Simulation summary

1. Fe7Mn6Ho3B2 [P6/mmm]: r²SCAN (remark: 4f moments left out; the magnetic order is undecided) net spin moment 1.93 μB per atom